According to r²SCAN, Ir₂Mn₆N (P4/mmm, No. 123) has a mass density of 10.44 g/cm^3, a decomposition energy (negative if stable) of 22 meV per atom, a cohesive energy of 4.69 eV atom⁻¹ and a Fermi-level density of states of 0.45 per eV per atom.
According to r2SCAN+U, NaZnNiF6 (P1) has a mean atomic volume of 11.9 A^3/atom.
According to r²SCAN, RuP (Pnma) has a maximum local moment m_max of 0.25 μ_B, a net magnetization of 0.00 T, an absolute DOS spin polarization at E_F of 0.0 % and a magnetic energy difference ΔE = E_other − E_FM (lowest-energy other order) of -8 meV per magnetic atom.
At the HSE level, NbTaCu₆S₈ (P4̄m2, No. 115) shows a mean atomic volume of 21.6 A^3/atom.